First-principles data

formula	space group	system	method	remark	result	measured
SrMg₅Bi₄	P3̄m1, trigonal	-	HLE17	-	hole eff. mass (directional harmonic avg.) 0.108 m0	-
ordered GaTa₀.₅Nb₀.₅O₄	Cm, monoclinic	-	DFT (PBEsol)	doubtful	electron effective mass 1.75 m0	-
Ni₂In₃	P3̄m1, trigonal	biaxially strained by -1% in the (112̄0) plane	DFT (r2SCAN)	-	unit-cell edge length a 4.351 angstrom; c lattice constant 5.257 angstrom; density 8.818 g/cm³; mean distance to the closest neighbouring atom 2.606 angstrom; distance from indium to the closest atom in its first coordination shell 2.603 angstrom; longest In bond length in the first coordination shell 3.149 angstrom	unstrained Ni2In3 (δ', D5_13, P-3m1): a = 4.39, c = 5.3 Å
ordered MgSn₀.₅Si₀.₅P₂	I4̄, tetragonal	-	rVV10	-	bulk modulus K 63 GPa	-
B₂AsN	P4̄m2, tetragonal	at p = 2 GPa	B3PW91	-	volume 9 A^3/atom	-
ZB gallium monoarsenide	-	-	DFT (r2SCAN)	-	κl,avg (300 K) 43.74 W m⁻¹ K⁻¹; isotopically pure lattice thermal conductivity κ_pure at 300 K, averaged over x, y and z 44.88 W m⁻¹ K⁻¹	thermal conductivity = 0.46 W/(cm K), or 46 W/(m K) (300 K)
Ca₄OS₃	Pmn2₁, orthorhombic	shear strain of +2.4% between the [100] and [010] directions	PBE0	without LO-TO splitting	highest optical phonon frequency at Γ 379 cm^-1	-
Cu3In3SiSe8	P-4	on the lattice of Cu3Ga3SiSe8	DFT (PBEsol)	-	lowest optical phonon frequency at Γ (imaginary shown as negative) 39.86 cm^-1	-
MnPtO4	P-1	-	r2SCANh	-	magnetization M 0.0 μB/atom	-
Hg4ZnS5	R3m	-	Stillinger-Weber (force field)	-	volume 24 A^3/atom	-
ZrSi₂C₃	Pmm2, orthorhombic	-	DFT (PBEsol)	-	ΔEf 0.0 eV atom⁻¹	-
La₂PtCu	Amm2, orthorhombic	biaxially strained by -2.4% in the (100) plane	mBEEF	-	volume 24 A^3/atom	-
FeTaF6	Fm-3m	+2% uniaxial strain along [001]	WC	-	magnetization M 0.4 μB/atom	-
TiMo2Ru	I4/mmm	on the lattice of TiTa2Ru	hybrid DFT (HSE06)	-	theoretical Eg 0.0 eV	-
K₂NbBiO₆	Fm3̄m, cubic	-	DFT (PBEsol)	-	volume 14 A^3/atom	-
2H-ScCuO₂	-	-1% strain applied along the [11̄00] axis	DFT (PBEsol)	without LO-TO splitting	highest optical phonon frequency at Γ 741 cm^-1	-
ordered Ba₀.₅Ca₀.₅	Pm3̄m, cubic	-	DFT (r2SCAN)	-	volume 55 A^3/atom	-
iron monosilicide	Pm3̄m, cubic	-	PBEsol+DMFT	-	maximum long-time d-shell magnetic moment in the paramagnetic phase 0.092 μB; largest instantaneous d-shell moment m_inst 1.550 μB; quasiparticle mass enhancement 1.301	-
In2GaAlN4	I-4	-	DFT (PBEsol)	-	lowest optical phonon frequency at Γ (imaginary shown as negative) 142.0 cm^-1; κl,avg (300 K) 52.67 W m⁻¹ K⁻¹; κL perpendicular to c at 300 K 53.66 W m⁻¹ K⁻¹; κph ∥ c at 300 K 50.67 W m⁻¹ K⁻¹; isotopically pure lattice thermal conductivity κ_pure at 300 K, averaged over x, y and z 53.38 W m⁻¹ K⁻¹	-
Sr₂BiNbO₆	C2/m, monoclinic	-	DFT (PBEsol)	-	electron effective mass 0.47 m0	-
SrGeSn₂O₆	Imm2, orthorhombic	-	hybrid DFT (HSE06)	-	theoretical Eg 2.0 eV	-
GdYMn₂Fe₂Si₄	C222, orthorhombic	-	hybrid DFT (HSE06)	doubtful	mixing energy relative to YMnFeSi₂ and GdMnFeSi₂ in the I4̄m2 structure 0.415 meV atom⁻¹	-
CaMg₂AsP	P3m1, trigonal	superlattice with 1/1 periodicity	DFT (PBEsol)	-	electron effective mass 0.38 m0	-
AlN	P63/mmc	-	DFT (r2SCAN)	-	density 4.045 g/cm³; mean distance to the closest neighbouring atom 2.035 angstrom; unit-cell edge length a 2.833 angstrom; c lattice constant 4.841 angstrom; minimum pair distance r_min around Al sites 2.035 angstrom	AlN (2H, P63mc): density = 3.26 g/cm³